DFT results

gaseous In(allyl)3, name: tris(allyl)indium by binary-encounter-Bethe (BEB) theory on Hartree-Fock orbitals with an ωB97M-V threshold (remark: not checked against measurements) -> σ$_{ion}$ (total, electron impact, 8 eV) 0.0727 Å², σ$_{ion}$ (total, electron impact, 10 eV) 1.13 Å², σ$_{ion}$ (total, electron impact, 12 eV) 2.43 Å², σ$_{ion}$ (total, electron impact, 15 eV) 5.04 Å², σ$_{ion}$ (total, electron impact, 20 eV) 10.5 Å², σ$_{ion}$ (total, electron impact, 30 eV) 18.6 Å²